When 48.1Al$_{2}$O$_{3}$·51.9SiO$_{2}$ glass is calculated with HSE06 (remark: a learned potential made the glass), the computed gap with tail states is 5.549 eV.

When H$_{\mathrm{N}}$ in Si$_{36.36}$N$_{18.18}$O$_{45.45}$ glass (at.%) is calculated with HSE06 (remark: this method missed its lab check in oxides; a learned potential made the glass; HSE06 spreads holes too much in silica), the standard deviation over sites of the vertical level above valence band (charge +2 to +1) is 0.92 eV and the standard deviation over sites of the vertical level above valence band (charge +1 to 0) is 0.64 eV.